formula  symmetry  system  functional  result
Ag2Ni3In  R-3m  -  PET-OMat-S (machine-learned potential)  lowest optical phonon frequency at Γ (imaginary shown as negative) 49.18 cm^-1
ScGa2AlN4  Cmmm  +2% biaxial strain in the (010) plane  DFT (r2SCAN)  lowest optical phonon frequency at Γ (imaginary shown as negative) 122.2 cm^-1
hexagonal AsITe  P6₃mc, hexagonal  -  DFT-LDA  lowest optical phonon frequency at Γ (imaginary shown as negative) 24.05 cm^-1
monoclinic LaO₃Sc  P2₁/m, monoclinic  -  DFT-LDA  lowest optical phonon frequency at Γ (imaginary shown as negative) 106.7 cm^-1
tetragonal ordered Mg₀.₂₅Cd₀.₂₅Zn₀.₅O  P4̄2m, tetragonal  -  DFT (PBEsol)  lowest optical phonon frequency at Γ (imaginary shown as negative) 100.7 cm^-1
monoclinic AlClS  C2/m, monoclinic  -  r²SCAN+D3(BJ)  lowest optical phonon frequency at Γ (imaginary shown as negative) 75.91 cm^-1; orientation-averaged phonon thermal conductivity at room temperature 3.427 W/m·K; direction-averaged lattice contribution to the thermal conductivity at room temperature with every element isotopically pure 3.490 W/m·K
cubic Au₃Rh  Pm3̄m, cubic  -  DFT (r2SCAN)  lowest optical phonon frequency at Γ (imaginary shown as negative) 92.46 cm^-1
orthorhombic Co₄HfNbSi₄  Cmmm, orthorhombic  +1.6% uniaxial strain along [100]  hybrid DFT (HSE06)  lowest optical phonon frequency at Γ (imaginary shown as negative) 119.7 cm^-1
cubic Ba₂O₆SSr  Fm3̄m, cubic  at 3 GPa  DFT (r2SCAN)  lowest optical phonon frequency at Γ (imaginary shown as negative) 121.3 cm^-1; average ε_∞ 3.859; isotropically averaged refractive index n(λ → ∞) 1.964; optical birefringence (extraordinary minus ordinary) 0.000
orthorhombic N₄TiVW₂  Pmm2, orthorhombic  -  MACE-MPA-0 (machine-learned potential)  lowest optical phonon frequency at Γ (imaginary shown as negative) 103.2 cm^-1
Ru8Ga  I4/mmm  on the lattice of Cu8Ga  SevenNet-l3i5 (machine-learned potential)  lowest optical phonon frequency at Γ (imaginary shown as negative) 138.4 cm^-1
FeAuNi  I4mm  -  DFT (PBEsol)  lowest optical phonon frequency at Γ (imaginary shown as negative) 114.1 cm^-1
trigonal Na₂O₃Te  P321, trigonal  -  DFT (PBEsol)  lowest optical phonon frequency at Γ (imaginary shown as negative) -49.05 cm^-1; average ε_∞ 3.181; isotropically averaged refractive index n(λ → ∞) 1.784; optical birefringence (extraordinary minus ordinary) -0.102
rhombohedral Mo₂V₃  R3̄m, rhombohedral  at 6 GPa  DFT (r2SCAN)  lowest optical phonon frequency at Γ (imaginary shown as negative) 213.5 cm^-1
tetragonal BiO₄Sb  I4₁/a, tetragonal  -  SG4  lowest optical phonon frequency at Γ (imaginary shown as negative) 51.32 cm^-1
tetragonal AlAs₅Ga₂Tl₂  I4̄m2, tetragonal  -  DFT (PBEsol)  lowest optical phonon frequency at Γ (imaginary shown as negative) 30.60 cm^-1
rhombohedral B₂Ga₃P₃Sb₂  R3m, rhombohedral  +1% biaxial strain in the (0001) plane, other dimensions held  DFT (r2SCAN)  lowest optical phonon frequency at Γ (imaginary shown as negative) 43.73 cm^-1
cubic Ru₂WZn  Fm3̄m, cubic  at 7.5 GPa  vdW-DF3-opt1  lowest optical phonon frequency at Γ (imaginary shown as negative) 146.8 cm^-1
tetragonal ordered AuCd₀.₅Zn₀.₅  P4/mmm, tetragonal  -  DFT (r2SCAN)  lowest optical phonon frequency at Γ (imaginary shown as negative) 53.43 cm^-1
InGa3Sb4  R3m  -  DFT-LDA  lowest optical phonon frequency at Γ (imaginary shown as negative) 31.25 cm^-1
Ir7Rh2  P-31m  -  DFT (PBEsol)  lowest optical phonon frequency at Γ (imaginary shown as negative) 103.0 cm^-1; phonon-limited basal-plane resistivity at room temperature 6.274 μΩ·cm; phonon-limited electrical resistivity ρ_c at room temperature 6.781 μΩ·cm; dimensionless electron–phonon coupling λ_el-ph 0.400; 300 K electron mean free path 7.618 nm
monoclinic Br₃FHNa₅  Cm, monoclinic  -  SevenNet-l3i5 (machine-learned potential)  lowest optical phonon frequency at Γ (imaginary shown as negative) -51.34 cm^-1
monoclinic ordered Cd₀.₇₅Zn₀.₂₅S₀.₇₅Te₀.₂₅  Pm, monoclinic  -0.5% biaxial strain in the (010) plane  DFT (r2SCAN)  lowest optical phonon frequency at Γ (imaginary shown as negative) 41.32 cm^-1
monoclinic ordered NbGe₀.₇₅Sn₀.₂₅  Pm, monoclinic  -  PET-OMAD-S (machine-learned potential)  lowest optical phonon frequency at Γ (imaginary shown as negative) -95.35 cm^-1
Sr3CuAg2As3  R32  at 6 GPa  DFT (PBEsol)  lowest optical phonon frequency at Γ (imaginary shown as negative) 70.27 cm^-1
TiNb5  C2/m  -  hybrid DFT (HSE06)  lowest optical phonon frequency at Γ (imaginary shown as negative) 108.8 cm^-1
tetragonal AuGaS₂  I4̄2d, tetragonal  -  DFT (PBEsol)  lowest optical phonon frequency at Γ (imaginary shown as negative) -29.06 cm^-1
tetragonal Ga₃NSb₂  I4̄m2, tetragonal  on the lattice of In3NSb2  PET-OMAD-S (machine-learned potential)  lowest optical phonon frequency at Γ (imaginary shown as negative) -138.3 cm^-1
rhombohedral Cl₆In₂MgPb  R3, rhombohedral  -  DFT (PBEsol)  lowest optical phonon frequency at Γ (imaginary shown as negative) 38.33 cm^-1; average ε_∞ 4.160; isotropically averaged refractive index n(λ → ∞) 2.040; optical birefringence (extraordinary minus ordinary) -0.045
Mg2CoZn2Ag  C2/m  -  DFT (PBEsol)  lowest optical phonon frequency at Γ (imaginary shown as negative) 69.30 cm^-1
trigonal BaO₆PbS  P312, trigonal  on the lattice of RaPbSO6  DFT (r2SCAN)  lowest optical phonon frequency at Γ (imaginary shown as negative) 81.96 cm^-1
trigonal Pb₂SSnTe₂  P3m1, trigonal  +0.8% biaxial strain in the (0001) plane  DFT (r2SCAN)  lowest optical phonon frequency at Γ (imaginary shown as negative) -28.69 cm^-1